Computed values

crystal, symmetry, theory, remark, formation energy [eV per atom]
BaInAu2Zn, I-4m2, LDA, -, -0.47
CaMgSi, P6_3mc, HSE06, doubtful: it includes the strain energy of another functional's geometry, -0.38
ZrTiSnSe6, P3m1, r2SCAN+D3(BJ), -, -1.08
YB2C2, I4/mcm, LDA, -, -0.51
Ti2RuAl5, Cmmm, PET-MAD-S 1.6 (machine-learned potential), -, -0.50
Au3Ag2Sn, R32, r2SCAN, -, -0.03
Ba3SeO6, R-3, HSE06, -, -2.06
CoNi2Ga, P4/mmm, LAK, doubtful: it includes the strain energy of another functional's geometry, -0.14
Sr2FeCuO6, R-3, AM05, doubtful: it includes the strain energy of another functional's geometry, -1.76
In4PAsSb2, R3m, GAM, -, -0.03
TaRh5, P-62m, r2SCAN+SOC, -, -0.37
InBiSe2, R3m, HSE06, -, -0.37